At the r2SCAN level, BiCu3Se3 [No. 148] shows a mean Bader basin volume (Bi) of 23.4 Å³, a mean Bader basin volume (Cu) of 13.8 Å³ and a mean Bader basin volume (Se) of 27.4 Å³.
According to r2SCAN+U, Ca2CrVO7 [No. 8] has an electron mass (along c) of 1.8 m_e and an electron mass (normal to the bc plane) of 5.1 m_e.
At the r2SCAN+rVV10 level, technetium(III) chloride [No. 12] shows a formation energy of -0.96 eV/atom.
According to HSE06, C11H9N3O2 [No. 4] has a computed band gap of 2.32 eV.
According to r2SCAN, TaFeRuPt [No. 47] has a magnetisation of 0.54 T and a spin polarisation at Fermi level of -54 %.
According to r2SCAN, Y3Zn2Si4 [No. 12] has a field gradient Vzz (Zn) of 1.36 ×10²¹ V/m², a field gradient's asymmetry (Zn) of 0.64, a quadrupole coupling size (Zn) of 4.02 MHz and a highest NQR line (Zn) of 1.13 MHz.
According to r2SCAN, Nb3WMn8 [No. 156] has a states at Fermi level with spin-orbit coupling of 0.65 per eV per atom and a cohesive energy with spin-orbit coupling of 4.39 eV/atom.
At the r2SCAN level, Ti4MoGe3 [I4/mcm] shows a nearest neighbours (Ge–Ge) of 2.54 Å, a nearest neighbours (Mo–Mo) of 2.54 Å, a nearest neighbours (Mo–Ge) of 2.62 Å and a nearest neighbours (Ti–Ge) of 2.64 Å.
According to r2SCAN, SrZnSn(PO4)2 [No. 2] has a quadrupole coupling size (Zn) of 19.0 MHz, a highest NQR line (Zn) of 5.47 MHz, a field gradient Vzz (Sn) of -24.9 ×10²¹ V/m² and a field gradient's asymmetry (Sn) of 0.15.
At the r2SCAN level, CaRu2PN [Cmcm] shows an electrons per atom (filled shells, Ru 4d) of 7.1, a band centre from the Fermi level (filled shells, Ru 4d) of -3.22 eV, an electrons per atom (filled shells, P 3p) of 3.6, a band centre from the Fermi level (filled shells, P 3p) of -5.18 eV, an electrons per atom (filled shells, N 2p) of 4.1 and a band centre from the Fermi level (filled shells, N 2p) of -5.42 eV.
At the HSE06 level, RbPdNp2S4 [Cmcm] shows a computed band gap of 0.00 eV.
At the r2SCAN+rVV10 level, MnPtS4 [No. 12] shows an electron mass within layers of 0.74 m_e, an electron density of states mass of 3.0 m_e, an effective density of conduction states at 300 K of 1.3e+20 per cm³, a distance to the next conduction band of its spin of 0.00 eV, a hole mass of 0.84 m_e and a hole mass within layers of 1.2 m_e.